First-principles data

EuAl2Se4 (Cccm, No. 66) by HSE -> electronic permittivity 5.34, refractive index 2.31, birefringence 0.127, reflectance below the gap 0.157, electronic polarisability 25.6 Å³ per formula unit
BaFe2(P2O7)F2 (Pmmn, No. 59) by HSE -> electronic permittivity 2.66, refractive index 1.63, birefringence 0.023, reflectance below the gap 0.058, electronic polarisability 16.0 Å³ per formula unit
BiFe2ScO6 (R3, No. 146) by r²SCAN+U and HSE06 -> electronic permittivity 5.82, ionic permittivity 25.1, refractive index 2.41, birefringence 0.099, reflectance below the gap 0.171, electronic polarisability 17.2 Å³ per formula unit
ScI3 (R-3, No. 148) by HSE -> electronic permittivity 4.62, refractive index 2.15, birefringence 0.164, reflectance below the gap 0.133, electronic polarisability 19.8 Å³ per formula unit
NH4BAsO4F (Cc, No. 9) by HSE -> electronic permittivity 2.46, refractive index 1.57, birefringence 0.032, reflectance below the gap 0.049, electronic polarisability 8.67 Å³ per formula unit
MnC2O4·2H2O (C2/c, No. 15) by r²SCAN+U+rVV10 and HSE06 -> electronic permittivity 2.51, ionic permittivity 2.82, refractive index 1.58, birefringence 0.233, reflectance below the gap 0.051, electronic polarisability 9.68 Å³ per formula unit
CuNbO3 (R-3c, No. 167) by r²SCAN (remark: has imaginary modes) -> electronic permittivity 12.0, refractive index 3.47, birefringence 0.051, reflectance below the gap 0.305, electronic polarisability 10.3 Å³ per formula unit, highest polar longitudinal frequency 662 cm-1
Mg2Zr5O12 (P-1, No. 2) by r²SCAN -> electronic permittivity 4.37, ionic permittivity 19.9, refractive index 2.09, birefringence 0.062, reflectance below the gap 0.124, electronic polarisability 28.1 Å³ per formula unit